Simulation summary

| Formula | Space group | Case | Functional | Remark | Result |
|---|---|---|---|---|---|
| InGaZnO₄ quenched into the amorphous state at 3 K ps⁻¹ | - | Zn atom (bonded to 4 O; 3.65 Å from the defect) at interstitial H (charge -1; as a hydroxyl; nearest metals Zn at 2.5 Å, Ga at 2.7 Å, Ga at 2.8 Å, Zn at 2.8 Å and In at 2.9 Å) | r2SCAN meta-GGA | such values missed their lab check; a learned potential made the glass; metals trap two of the electrons, and in HSE06 such forms are almost never as stable as charge +1 | quadrupole coupling C_Q of ⁶⁷Zn -11.3 MHz; field-gradient asymmetry η 0.36 |
| β-Ga2O3 | C2/m | Li on Ga's site next to Li on Ga's site, in its lowest form at each charge | r2SCAN meta-GGA | not checked against measurements | relaxation volume (charge 0) 7.6 Å³; slope of the formation energy with tensile biaxial strain in the (001) plane (charge 0) -277 meV/%; slope of the formation energy with tensile strain under uniaxial stress along [100] (charge 0) -200 meV/% |
| orthorhombic IrSi | No. 62 | interstitial carbon diffusion, at the highest saddle for diffusion within the (100) plane, C next to 2 Si and 2 Ir | r2SCAN meta-GGA | - | shortest C-Si distance 1.89 Å; shortest C-Ir distance 1.90 Å; distance of C from the nearest ideal Ir site 1.33 Å; length of C's hop 2.75 Å |
| β-Si₃N₄ | No. 176 | Bᵢ center, charge +1 | HSE06 hybrid DFT | its small supercell probably lowers the symmetry | distance from B to N (the 4th nearest N) 2.44 Å; stretching force constant between B and N (the 4th nearest N) -2.6 eV/Å²; distance from B to N (the 5th nearest N) 2.48 Å; stretching force constant between B and N (the 5th nearest N) -3.0 eV/Å² |
| diffusion of the W self-interstitial along the coincidence interface of tetragonal WSi2(110) with N-terminated TiN(111) | - | matched at 4:9 surface cells, rotated by 0.2°, TiN strained by 1.2% and 0.4% | r2SCAN meta-GGA | this method missed its lab check; an idealized interface | segregation energy from the same defect in bulk WSi2 (negative if bound) -8.79 eV |
| CHNH₂_ads → CNH₂_ads + H_ads on silicon-terminated NbSi₂(101̄2) | - | - | optB88-vdW//rev-vdW-DF2 | not checked against measurements; the surface itself rearranges | reaction energy (each species adsorbed separately) 0.00 eV |
| the gas-phase reaction [Ti(vinyl)4]2 → 2 Ti(vinyl)4 | - | - | PBE0-D3(BJ) | not checked against measurements | dissociation enthalpy at 298 K 41.0 kJ/mol; reaction entropy at 298 K and 1 bar 268 J/(mol K) |
| gas-phase ion-pair formation e⁻ + SnMe2(SiH3) → SnMe(SiH3)⁺ (rearranged) + CH3⁻ + e⁻ | - | - | PBE0-D3(BJ)//ωB97X-D3(BJ) | not checked against measurements | thermochemical threshold energy at 0 K 8.98 eV |
| the reaction cyclo[C(CH2CH3)CH2CH2CH2CH2]* → cyclo[C(CH2CH3)CH2CH2CH2CH]* + H* on Al/Ir-terminated IrAl(110) | - | - | rev-vdW-DF2 | this method missed its lab check | activation barrier from the adsorbed reactant 0.49 eV |
| AlN | - | Hᵢ center, charge 0, spin 1/2, about C3v symmetry, nucleus: Al with 4 N at 1.88 to 1.90 Å, 3.69 Å from the atom with the most spin, mean of 3 alike | r2SCAN on HSE06 geometries | this charge is never the stable one | quadrupole coupling eQVzz/h of ²⁷Al 1.83 MHz; net spin on the atom (in its Voronoi cell) 0.004 electrons |
| α-cristobalite SiO2(101) with 4.9 single silanols per nm² | - | O atom (in C2H6InO3; bonded to H and O; accepting 2 H bonds from O, donating an H bond to O) of the adsorbed product of the step O-InMe2* + O3 → O-InMe(CH2-OOOH)* (earlier: InMe3 binds at O-H and loses Me as CH4), coverage 0.61 per nm² | r2SCAN ΔSCF on r2SCAN+rVV10 geometries | not checked against measurements; the product may have lower forms | core-level O 1s binding-energy shift (relative to O bonded to O in gaseous O3) -2.97 eV; initial-state part of the O 1s shift (relative to O bonded to O in gaseous O3) -1.18 eV; final-state (screening) part of the O 1s shift (relative to O bonded to O in gaseous O3) -1.79 eV |
| interstitial H in a stack of monoclinic HfO2(010) between Mo(110) electrodes with 5.6 more O per nm² | - | 4.1 Å from the electrode's outer plane at interface 1, in the monoclinic HfO2, 9.4×10¹³ per cm² | r2SCAN meta-GGA | one site in one model; the defect moves or rebonds away from this site | number of Bader electrons that the electrode gains from the defect -0.38; Bader charge of the H atom -0.62 e; length of the H atom's shortest bond, to Hf 2.1 Å |
| the gas-phase reaction BiPh3 + H2O → BiPh2(OH) + C6H6 | - | - | transition-state theory on r2SCAN-D4//PBE0-D3(BJ) | not checked against measurements; the barrier from the reactants' complex may be much higher | log10 of the rate per molecule in s⁻¹ under 100 Pa of the co-reactant (200 °C) -10.1; log10 of the rate per molecule in s⁻¹ under 100 Pa of the co-reactant (300 °C) -7.9; log10 of the rate per molecule in s⁻¹ under 100 Pa of the co-reactant (400 °C) -6.3 |
| pristine W(110) | - | surface W atom (bonded to H and 10 W, and to Si of the adsorbate; level with the adsorbate-free surface's top heavy atom; one of 2 alike) beside reacted SiH3(NiPr2) (split into C6H16NSi (on W) and H (on W)), coverage 0.88 per nm² | r2SCAN on r2SCAN+rVV10 geometries | other products may be lower | Bader charge of W (ground state) 0.14 e; Bader charge of W (with the core hole, counting its charge) -0.50 e |
| a-InGaZnO (In:Ga:Zn = 1:3:6) | - | In atom (bonded to 5 O; 3.83 Å from the defect) at an O vacancy (charge 0; the missing O was bonded to 2 Ga and 1 Zn; nearest metals Ga at 1.3 Å, Ga at 1.3 Å, Zn at 3.0 Å, Zn at 3.0 Å and Zn at 3.5 Å) | HSE06 on r2SCAN geometries | such values missed their lab check, which had only other elements; a learned potential made the glass; includes a lasting rearrangement of the glass | quadrupole coupling C_Q of ¹¹⁵In 194 MHz |
| cleavage of Al(CH₃)₂ adsorbed on NiAl(110) into Al(CH₃) and CH₃ surface species | - | - | non-spin-polarized r2SCAN+rVV10//rev-vdW-DF2 in VASP | the same calculation in rev-vdW-DF2 missed its lab check; these minima needn't be the lowest | forward barrier from the local minimum just before the transition state 0.345 eV; reverse barrier from the local minimum just after the transition state 0.095 eV |
| interlayer of oxygen (2.6 atoms/nm²) sandwiched between two (001) surfaces of B20-type CoSi | - | listed from the bottom up, close-packed rows parallel | LDA + Landauer transport | the same calculation in r2SCAN missed its lab check on sharp joins of pure metals; an idealized interface; may not be converged; sensitive to the cell, as the crystal has few channels; its magnetic state is unsure | specific resistance 21.3 fΩ m²; mean electron reflection probability 62.4 %; Landauer conductance per area 0.02934 ×10¹⁵ S/m² |
| gas-phase reaction SEt2 → SHEt + C2H4 | - | - | ωB97M(2)//PBE0-D3(BJ) | not checked against measurements | activation enthalpy at 298 K (one step) 286.6 kJ/mol |
| gas-phase ion-pair dissociation e⁻ + SiCl₃I → SiCl₃⁺ + I⁻ + e⁻ | - | - | PBE0-D3(BJ)//ωB97X-D3(BJ) | not checked against measurements | thermochemical threshold energy at 0 K 8.04 eV |
| gaseous BiH2(NMe2) | - | - | PBE0-D3(BJ) | - | dipole moment 0.90 D; HOMO energy -6.15 eV; calculated HOMO-LUMO gap 5.36 eV; zero-point energy 246.4 kJ/mol; standard entropy at 298 K 354 J/(mol K); harmonic wavenumber of the strongest infrared band 1745 cm-1 |
| non-crystalline TiO₂ with 4.1 surface OH groups per square nanometer | - | tricarbonyl(trimethylenemethane)ruthenium adsorbed on a full inhibitor layer of aniline (bound by aniline + OH* → C6H6N* + H2O; 2.7 per nm²), less one molecule per cell,, 1.46 nm² cell | rev-vdW-DF2//r2SCAN+rVV10 | not checked against measurements; one patch of a glass that a learned potential made | molecular adsorption energy (negative if bound) -0.64 eV |
| the gas-phase dissociative electron attachment e⁻ + SiMe(NMe2)3 → SiMe(NMe2)2⁻ + NMe2 | - | - | B2GP-PLYP-D3(BJ)//ωB97X-D3(BJ) | not checked against measurements | thermochemical threshold energy at 0 K 3.33 eV |
| bare monoclinic ZrO2(001) | - | surface O atom (bonded to 4 Zr; 2.6 Å below the surface's top heavy atom; one of 4 alike) | r2SCAN+rVV10 | the surface is metastable, as it has a lower form | shortest bond length O-Zr 2.06 Å; longest bond length O-Zr 2.55 Å |
| orthorhombic antipolar Hf₀.₅Zr₀.₅O₂ (space group No. 61, Pbca) containing yttrium on 12.5% and niobium on 12.5% of its cation sites | - | stress-free, one quasi-random Hf12Zr12Y4Nb4O64 cell | r2SCAN+rVV10 | not checked against measurements | energy relative to the polar Pca21 phase -13.1 meV per formula unit |